Calculated properties

| Formula | Symmetry | Case | Functional | Result |
|---|---|---|---|---|
| Ru2TaIn | Fm-3m | temperature: 300 | Boltzmann equation in PET-MAD, on a structure that the potential relaxed and DFT didn't | mode-averaged relative phonon linewidth ⟨Γ/ω⟩ (MLFF + BTE, 300 K) 0.40 %; MLIP-BTE fraction of phonon thermal conductivity arising from intermode tunneling at 300 K 0.78 %; τ$_{4ph}$⁻¹/τ$_{tot}$⁻¹ for heat-carrying phonons at T = 300 K (machine-learned potential, Boltzmann equation) 6.3 %; phonon mean free path at 50% cumulative lattice thermal conductivity at 300 K (BTE, machine-learning potential) 34.7 nm |
| Lu$_{2}$CrSbO$_{7}$ | C2/c | temperature: 300 | Boltzmann equation in PET-OMat, on a structure that the potential relaxed and DFT didn't | mode-averaged relative phonon linewidth ⟨Γ/ω⟩ (MLFF + BTE, 300 K) 3.27 %; τ$_{4ph}$⁻¹/τ$_{tot}$⁻¹ for heat-carrying phonons at T = 300 K (machine-learned potential, Boltzmann equation) 9.2 %; phonon mean free path at 50% cumulative lattice thermal conductivity at 300 K (BTE, machine-learning potential) 66.5 nm |
| TlAuS | Pbca | temperature: 300 | Boltzmann equation in PET-MAD, on a structure that the potential relaxed and DFT didn't | mode-averaged relative phonon linewidth ⟨Γ/ω⟩ (MLFF + BTE, 300 K) 9.20 % |
| Cs4Si4Te3Se7 | P213 | temperature: 300 | Boltzmann equation in PET-MAD, on a structure that the potential relaxed and DFT didn't | mode-averaged relative phonon linewidth ⟨Γ/ω⟩ (MLFF + BTE, 300 K) 8.92 % |